Calculated properties

bare (0001) face of ruthenium, methoxo(methyl)bis(methylcyclopentadienyl)hafnium adsorbed on a full inhibitor layer of butylphosphonic acid (bound by BuPO3H2 → PC4H10O3* + ½ H2; 5.7 per nm²), less one molecule per cell,, 1.57 nm² surface unit cell; r2SCAN+rVV10 (remark: the reference layer relaxed to a lower form); shortest distance from the molecule's H to an inhibitor's C: 2.59 Å; height of the precursor's Hf above the undisturbed layer's top heavy atom: 2.2 Å; net Bader charge of the adsorbed molecule: 0.00 e
a-Si<sub>3</sub>N<sub>4</sub> with an areal density of 4.3 per nm² for NH<sub>2</sub> and 4.3 per nm² for NH, tricarbonyl(trimethylenemethane)ruthenium adsorbed on a full inhibitor layer of benzoic acid (bound by PhCOOH + NH2* → C7H5O2* + NH3; 4.3 per nm²), less one molecule per cell,, 1.16 nm² surface unit cell; r2SCAN+rVV10 (remark: one patch of a glass that a learned potential made; the slab has a lower form); shortest distance from the molecule's H to an inhibitor's C: 2.84 Å; height of the precursor's Ru above the undisturbed layer's top heavy atom: 1.2 Å; net Bader charge of the adsorbed molecule: -0.03 e
Cu2O(100) with 5.6 bridging OH per nm² (a model of copper's native oxide), tricarbonyl(trimethylenemethane)ruthenium adsorbed on a full inhibitor layer of butanethiol (bound by BuSH + OH* → C4H9S* + H2O; 5.6 per nm²), 1.43 nm² cell; r2SCAN+rVV10; shortest distance from the molecule's H to an inhibitor's C: 2.69 Å; height of the precursor's Ru above the undisturbed layer's top heavy atom: 3.8 Å; net Bader charge of the adsorbed molecule: -0.01 e
amorphous SiO<sub>2</sub> surface with an OH density of 4.1 nm⁻², bis(tert-butylimido)bis(dimethylamido)molybdenum adsorbed on a full inhibitor layer of (dimethylamino)trimethylsilane (bound by SiMe3(NMe2) + H* → SiC3H9* + C2H7N; 2.8 per nm²), 1.45 nm² surface unit cell; r2SCAN+rVV10 (remark: one patch of a glass that a learned potential made; the slab has a lower form); shortest distance from the molecule's H to an inhibitor's C: 2.62 Å; height of the precursor's Mo above the undisturbed layer's top heavy atom: 1.8 Å; net Bader charge of the adsorbed molecule: 0.01 e
amorphous HfO<sub>2</sub> surface with an OH density of 6.7 nm⁻², dimethylbis(methylcyclopentadienyl)hafnium adsorbed on a full inhibitor layer of aniline (bound by aniline + OH* → C6H6N* + H2O; 4.2 per nm²), less one molecule per cell,, 1.19 nm² surface unit cell; r2SCAN+rVV10 (remark: one patch of a glass that a learned potential made); shortest distance from the molecule's H to an inhibitor's C: 2.67 Å; height of the precursor's Hf above the undisturbed layer's top heavy atom: 1.6 Å; net Bader charge of the adsorbed molecule: -0.01 e